DFT results

1. tetragonal Nb5Mo (110) surface (P4/mmm), thickness t = 4.6 Å: SOGGA (remark: doubtful: it includes the strain energy of another functional's geometry) surface energy 2.62 J/m²
2. orthorhombic Ti5WRu6 (001) surface (Immm), thickness t = 6.5 Å: LDA (remark: doubtful: it includes the strain energy of another functional's geometry) surface energy 2.91 J/m²